1. MgHg3S3Se (Pm): DFT-PBE a-axis length 6.931 Å, lattice constant b 4.247 Å, c-axis lattice parameter 7.308 Å, density ρ 6.185 g/cc, average distance from each atom to its closest neighbor 2.557 Å, β angle of the conventional unit cell 90.00 °